Computed values

Calculations on the reaction Si-H* + HfBr4 → Si-HfBr3* + HBr (ligand exchange on a hydrogen-ended surface) on Si(100)-(2×1), with one H on each dimer atom (1.18 nm² cell) with RPBE//r²SCAN+rVV10 (remark: not checked against measurements) yield a surface reaction barrier from the adsorbed reactant, E_act of 1.84 eV, a saddle-point energy relative to the separated reactants of 2.36 eV, an energy barrier of the reverse surface reaction, from adsorbed products of 0.20 eV and a ΔE‡_overall, largest rise from any state to a subsequent one, desorption step included of 2.36 eV.

With RPBE//r²SCAN+rVV10, we obtain for the reaction O-TaCl4* + BEt3 → O-TaEtCl3* + BEt2Cl (ligand swap with a co-reactant; following O-H* + TaCl5 → O-TaCl4* + HCl; the grafted Ta is bonded to one O and one OH of the surface) on SiO₂(101) surface (α-cristobalite) bearing 4.9 OH/nm² as single silanols (1.63 nm² cell) (remark: not checked against measurements; a higher saddle may lie on the way) a surface reaction barrier from the adsorbed reactant, E_act of 1.01 eV, a saddle-point energy relative to the separated reactants of 1.48 eV, an energy barrier of the reverse surface reaction, from adsorbed products of 0.60 eV and a ΔE‡_overall, largest rise from any state to a subsequent one, desorption step included of 1.48 eV.